r2SCAN run on As2 Pd2 Rb1 (space group No. 139) finished: ΔE_f = -0.48 eV/atom
r2SCAN run on BaZrB2O6 (space group C2) finished: ΔE_f = -3.10 eV/atom
r2SCAN run on As2 Ba1 Mg1 Zn1 (space group No. 67) finished: ΔE_f = -0.96 eV/atom
r²SCAN+rVV10 run on Cr1 Rb1 Te1 (space group No. 129) finished: ΔE_f = -0.60 eV/atom
r2SCAN run on Br3 Rb1 Sr1 (space group No. 161) finished: ΔE_f = -2.25 eV/atom
r²SCAN+D3 run on CaBr2·6H2O (space group No. 150) finished: ΔE_f = -1.27 eV/atom [experiment: formation enthalpy = -2503 kJ/mol for CaBr2(H2O)6, or -1.235 eV/atom (trigonal)]
r2SCAN run on N2 Pb1 Si1 (space group No. 122) finished: ΔE_f = -0.43 eV/atom
PBE run on Cl4 Mn1 Na2 (space group No. 55) finished: ΔE_f = -1.53 eV/atom